DFT results

- gaseous BiCl, name: bismuth monochloride: ωB97M-V//ωB97X-D3(BJ) Bi 6p share of the orbital emptied by vertical ionization 88 %, Cl 3p share of the orbital emptied by vertical ionization 10 %, root-mean-square radius of the orbital emptied by vertical ionization 1.8 Å